First-principles data

We ran DFT-HSE06 on a Si vacancy with added H near the interface of SiO2 on 4H-SiC(11-20) (Δz = 2.3 Å into 4H-SiC from interface 1) (remark: one site in one model; this method missed its lab check) and found that its isotropic C-13 hyperfine coupling of the atom with the most spin (charge state -1) is 60.2 MHz.